First-principles data

With r2SCAN, we obtain for O interstitial defect in the vicinity of the orthorhombic Hf0.5Zr0.5O2(100)/a-SiO2 interface (5.6 Å into the orthorhombic Hf0.5Zr0.5O2 from interface 2, bonded to 2 Hf + 1 O at charge 0, bonded to 2 Hf + 1 Zr at charge -2) (remark: one site in one model; the same calculation in HSE06 missed its lab check) a (0/-2) charge transition level above the VBM of orthorhombic Hf0.5Zr0.5O2 of 1.49 eV.
Calculations on an O vacancy near the interface of orthorhombic Hf0.5Zr0.5O2(100) on amorphous Al2O3 (1.9 Å into the amorphous Al2O3 from interface 2, at a site bonded to 3 Al) with HISS (remark: one site in one model; a metastable level in HSE06; not converged with the cell's size; a lower structure may be missing; the same calculation in HSE06 missed its lab check) yield a (+2/+1) charge transition level above the VBM of orthorhombic Hf0.5Zr0.5O2 of 5.34 eV.